First-principles data

additional ruthenium atom in the amorphous TeO2 matrix, in the +4 charge state, mean over the most stable site of each cell / r2SCAN meta-GGA (remark: this method missed its lab check; a learned potential made the glass) / separation of the ruthenium atom from its closest neighbor 1.95 Å